We ran r²SCAN on Pa (Fm-3m) (no spin) and found that its density is 15.28 g/cm³, its E_coh per atom is 6.34 eV per atom and its density of states at the Fermi energy is 1.514 per eV per atom. In experiments on Pa (I4/mmm), the cohesive energy is 569 kJ/mol (0 K). In experiments on Pa (α, I4/mmm), the density is 15.37 g/cm³ (298 K).
When Hf3Ir2CuInSb2 (Imm2, #44) is calculated with r²SCAN, the density is 12.05 g/cm³, the energy relative to the most stable decomposition products is 28 meV atom⁻¹ and the E_coh per atom is 5.72 eV per atom.
When Be2GeSiAs4 (Pc) is calculated with r2SCAN+rVV10, the density is 4.53 g/cm³, the energy relative to the most stable decomposition products is 13 meV atom⁻¹ and the E_coh per atom is 3.87 eV per atom.
We ran r2SCAN+rVV10 on LiSc2Zr3Pt4AuPb2Sn3 (I-4m2, #119) and found that its density is 10.53 g/cm³, its energy relative to the most stable decomposition products is 0 meV atom⁻¹ and its E_coh per atom is 5.53 eV per atom.
When Mg8HfSi7F48 (R-3, #148) is calculated with r²SCAN, the density is 3.31 g/cm³, the energy relative to the most stable decomposition products is 9 meV atom⁻¹ and the E_coh per atom is 5.11 eV per atom.
We ran HSEsol on ordered Cs1.75Li0.25PtBr2Cl4 (P2, #3) and found that its density is 4.36 g/cm³ and its energy relative to the most stable decomposition products is 20 meV atom⁻¹.
We ran r2SCAN+rVV10 on Rh5AgIn6 (Pmmm, #47) and found that its density is 10.84 g/cm³, its energy relative to the most stable decomposition products is 51 meV atom⁻¹, its E_coh per atom is 4.41 eV per atom and its density of states at the Fermi energy is 0.31 per eV per atom.
When Ti12Tl5C8 (R3m, #160) is calculated with r²SCAN, the density is 8.01 g/cm³, the energy relative to the most stable decomposition products is 32 meV atom⁻¹, the E_coh per atom is 5.85 eV per atom and the density of states at the Fermi energy is 0.35 per eV per atom.
We ran r²SCAN on MnFeOs2 (Cmcm, #63) and found that its density is 15.61 g/cm³, its energy relative to the most stable decomposition products is 50 meV atom⁻¹, its E_coh per atom is 6.04 eV per atom and its density of states at the Fermi energy is 0.57 per eV per atom.
We ran r²SCAN on V16Si16As15Te (P4mm, #99) and found that its density is 6.04 g/cm³, its energy relative to the most stable decomposition products is 35 meV atom⁻¹, its E_coh per atom is 4.49 eV per atom and its density of states at the Fermi energy is 0.19 per eV per atom.
We ran r²SCAN on PbFe7Sc15InS32 (Cm, #8) and found that its density is 3.38 g/cm³, its energy relative to the most stable decomposition products is 40 meV atom⁻¹ and its E_coh per atom is 5.07 eV per atom.
We ran r²SCAN on Li2Be2O3 (P43212, #96) and found that its density is 2.53 g/cm³, its energy relative to the most stable decomposition products is 9 meV atom⁻¹ and its E_coh per atom is 5.28 eV per atom.
We ran r²SCAN on Cs4KCuO3 (Immm) and found that its density is 4.46 g/cm³, its energy relative to the most stable decomposition products is 61 meV atom⁻¹ and its E_coh per atom is 2.87 eV per atom.
When KGeTaO5 (P21/c, #14) is calculated with r²SCAN, the density is 5.02 g/cm³, the energy relative to the most stable decomposition products is -3 meV atom⁻¹ and the E_coh per atom is 5.88 eV per atom.
When Sc2Mo6N9 (P63/mcm, #193) is calculated with r²SCAN, the density is 7.35 g/cm³, the E_coh per atom is 5.99 eV per atom and the density of states at the Fermi energy is 0.229 per eV per atom.
We ran r²SCAN on CoFeN2 (P-4m2, #115) and found that its density is 5.78 g/cm³, its energy relative to the most stable decomposition products is 134 meV atom⁻¹, its E_coh per atom is 4.73 eV per atom and its density of states at the Fermi energy is 0.51 per eV per atom.
We ran PBEsol on KCuSi4O9 (C2/m, #12) and found that its density is 2.45 g/cm³ and its energy relative to the most stable decomposition products is 53 meV atom⁻¹.
When MgHfAs2 (I41/amd, #141) is calculated with r²SCAN, the density is 7.15 g/cm³, the energy relative to the most stable decomposition products is 21 meV atom⁻¹, the E_coh per atom is 4.36 eV per atom and the density of states at the Fermi energy is 0.07 per eV per atom.
We ran r2SCAN+rVV10 on L12 Cu3Ag and found that its density is 9.72 g/cm³, its energy relative to the most stable decomposition products is 101 meV atom⁻¹, its E_coh per atom is 3.79 eV per atom and its density of states at the Fermi energy is 0.28 per eV per atom.
We ran r²SCAN on ordered Sr0.5Ca0.5Ir2 (P-3m1, #164) and found that its density is 13.54 g/cm³, its energy relative to the most stable decomposition products is 33 meV atom⁻¹, its E_coh per atom is 5.82 eV per atom and its density of states at the Fermi energy is 0.73 per eV per atom.
When FeCo2Ge2As4 (P21/c, #14) is calculated with r²SCAN, the density is 7.27 g/cm³ and the E_coh per atom is 3.79 eV per atom.
We ran r²SCAN on W2AlB4 (Immm, #71) and found that its density is 10.98 g/cm³, its energy relative to the most stable decomposition products is 145 meV atom⁻¹, its E_coh per atom is 6.51 eV per atom and its density of states at the Fermi energy is 0.20 per eV per atom.
When La8Ta6SiTeO32 (P1, #1) is calculated with r2SCANh, the density is 7.45 g/cm³ and the energy relative to the most stable decomposition products is 38 meV atom⁻¹.
When Ba2ZnTeF4 (Pm, #6) is calculated with r²SCAN, the density is 5.39 g/cm³ and the E_coh per atom is 4.59 eV per atom.
We ran r²SCAN on RbNb5O13 (Immm, #71) and found that its density is 4.17 g/cm³, its energy relative to the most stable decomposition products is 20 meV atom⁻¹ and its E_coh per atom is 6.53 eV per atom.
When BaAu5 (P6/mmm, #191) is calculated with r²SCAN, the density is 13.96 g/cm³, the energy relative to the most stable decomposition products is -39 meV atom⁻¹, the E_coh per atom is 3.68 eV per atom and the density of states at the Fermi energy is 0.48 per eV per atom.
We ran r²SCAN on Li3Sr4Mg3Ga4Al6N15 (P1, #1) and found that its density is 4.20 g/cm³ and its E_coh per atom is 4.51 eV per atom.
We ran r²SCAN on Ba2Sr3NiCu4 (Cmcm) and found that its density is 4.81 g/cm³, its energy relative to the most stable decomposition products is 69 meV atom⁻¹, its E_coh per atom is 2.96 eV per atom and its density of states at the Fermi energy is 0.63 per eV per atom.
We ran r²SCAN on Mg3TeO6 (Ia-3, #206) and found that its density is 4.53 g/cm³, its energy relative to the most stable decomposition products is 28 meV atom⁻¹ and its E_coh per atom is 4.75 eV per atom. In the lab, Mg3TeO6 (R-3) shows a density of 4.45 g/cm³ (single crystal, X-ray density, X-ray diffraction).
When Sc6C3Sb2HF (P3m1, #156) is calculated with r²SCAN, the density is 4.70 g/cm³, the energy relative to the most stable decomposition products is 20 meV atom⁻¹, the E_coh per atom is 5.44 eV per atom and the density of states at the Fermi energy is 0.23 per eV per atom.
When CsSc21Te32 (C2/m, #12) is calculated with r2SCAN+rVV10, the density is 4.61 g/cm³, the energy relative to the most stable decomposition products is 70 meV atom⁻¹ and the E_coh per atom is 4.52 eV per atom.
We ran r2SCANh on Mg15HfBeSi15As24P8 (P1, #1) and found that its density is 3.47 g/cm³ and its energy relative to the most stable decomposition products is 41 meV atom⁻¹.